DFT results

single Li atom adsorbed on a suspended 2H-MoS2 monolayer by HSE06 (remark: such sites, shapes and spins missed their lab check) → vertical height of Li above the outermost atomic layer of the monolayer, charge state 0 1.47 Å, Bader charge of the Li atom in charge state 0 0.90 e
near-interface H interstitial in the o-Hf0.5Zr0.5O2(100)/a-SiO2 stack, 2.7 Å into the amorphous SiO2 from interface 2, bonded to 1 O at charge +1, bonded to 1 Si + 1 Zr at charge -1 by r2SCAN (remark: one site in one model; its depth differs with its charge; the same calculation in HSE06 missed its lab check) → U_eff (q = 0) -4.12 eV
gas-phase ion-pair formation e⁻ + NbCl4(NHMe) → NbCl4⁻ + NHMe⁺ (rearranged) + e⁻ by PBE0-D3(BJ)//ωB97X-D3(BJ) (remark: not checked against measurements) → 0 K thermochemical threshold energy 6.08 eV
antipolar orthorhombic (Pbca) HfO2 with Se on 6.25% of the anion sites, stress-free, Hf32O60Se4 cell by PBEsol (remark: not checked against measurements) → min(a_pc, b_pc, c_pc) 5.067 Å, pseudocubic lattice parameter b_pc, with a_pc ≤ b_pc ≤ c_pc 5.117 Å, pseudocubic long-axis length 5.313 Å